First-principles data

- gas-phase dissociation Ti(NCO)(NMe2)3⁻ → Ti(NCO)(NMe2)2⁻ + NMe2: ωB97M-V//ωB97X-D3(BJ) (remark: not checked against measurements) dissociation energy (T = 0 K) 3.55 eV
- the gas-phase dissociation Ni(vtms)(CO)3⁺ → Ni(vtms)(CO)2⁺ + CO, vtms: vinyltrimethylsilane: ωB97M-V//ωB97X-D3(BJ) (remark: not checked against measurements; far from the other functionals; the double hybrid and the other functionals disagree) dissociation energy (T = 0 K) 0.63 eV
- gas-phase dissociation SnH2(NMe2)⁺ → SnH2 + NMe2⁺ (rearranged): ωB97M-V//ωB97X-D3(BJ) (remark: not checked against measurements) dissociation energy (T = 0 K) 0.66 eV
- the gas-phase dissociation RuH(iPr-amd)(CO)2⁺ → Ru(iPr-amd)(CO)2⁺ + H, iPr-amd: N,N'-diisopropylacetamidinato: ωB97M-V//ωB97X-D3(BJ) (remark: not checked against measurements; a ground state's spin is unsure) dissociation energy (T = 0 K) 2.69 eV
- gas-phase dissociation MnCp(CO)2(NCMe)⁻ (in loosely held pieces) → MnCp(CO)2⁻ + MeCN, NCMe: acetonitrile: ωB97M-V//ωB97X-D3(BJ) (remark: not checked against measurements; the double hybrid and the other functionals disagree; the ion may have a lower form) dissociation energy (T = 0 K) 0.52 eV
- gas-phase dissociation ScH(iPr)2⁺ → Sc(iPr)2⁺ (rearranged) + H: ωB97M-V//ωB97X-D3(BJ) (remark: not checked against measurements) dissociation energy (T = 0 K) 1.04 eV
- the gas-phase dissociation Co(EtCp)(OH)⁺ → Co(EtCp)⁺ + OH: ωB97M-V//ωB97X-D3(BJ) (remark: not checked against measurements; a ground state's spin is unsure) dissociation energy (T = 0 K) 3.02 eV
- dissociation of Cr(C6H6)(CO)2⁺ into Cr(CO)2 and C6H6⁺ in the gas phase: ωB97M-V//ωB97X-D3(BJ) (remark: not checked against measurements; spin-contaminated) dissociation energy (T = 0 K) 5.24 eV
- gas-phase dissociation YH(NEtMe)2⁻ → Y(NEtMe)2 + H⁻: ωB97M-V//ωB97X-D3(BJ) (remark: not checked against measurements) dissociation energy (T = 0 K) 2.79 eV
- gas-phase dissociation Ti(OMe)4(AsH3)⁺ (in loosely held pieces) → Ti(OMe)3(AsH3) + OCH3⁺ (rearranged): ωB97M-V//ωB97X-D3(BJ) (remark: not checked against measurements) dissociation energy (T = 0 K) 3.95 eV
- gas-phase dissociation TiH(vinyl)3⁺ (rearranged) → TiH(vinyl)2 + C2H3⁺: ωB97M-V//ωB97X-D3(BJ) (remark: not checked against measurements; unsure, as CCSD(T) disagrees) dissociation energy (T = 0 K) 5.51 eV
- gas-phase dissociation Sn(Me-amd)2⁻ (rearranged) → Sn(Me-amd) + Me-amd⁻, Me-amd: N,N'-dimethylacetamidinato: ωB97M-V//ωB97X-D3(BJ) (remark: not checked against measurements; the ion is at best metastable; a dipole-bound anion wouldn't show in this basis) dissociation energy (T = 0 K) 1.39 eV
- gas-phase dissociation AlMe2(SMe)⁺ → AlMe2 + SMe⁺ (rearranged): ωB97M-V//ωB97X-D3(BJ) (remark: not checked against measurements) dissociation energy (T = 0 K) 3.30 eV
- gas-phase dissociation LaCp2H⁺ (rearranged) → LaCpH + Cp⁺: ωB97M-V//ωB97X-D3(BJ) (remark: not checked against measurements) dissociation energy (T = 0 K) 6.20 eV
- gas-phase dissociation Zr(SiH3)(NMe2)3⁺ → Zr(SiH3)(NMe2)2 + NMe2⁺ (rearranged): ωB97M-V//ωB97X-D3(BJ) (remark: not checked against measurements) dissociation energy (T = 0 K) 2.51 eV
- gas-phase dissociation WCl5(NMe3)⁺ → WCl5⁺ + NMe3: ωB97M-V//ωB97X-D3(BJ) (remark: not checked against measurements; far from the other functionals) dissociation energy (T = 0 K) 1.73 eV